First-principles data

According to r2SCAN+rVV10, Rb$_2$KYCl$_6$ [P2$_1$/c] has a valence-band separation E$_{v1}$ − E$_{v2}$ of 0.00 eV.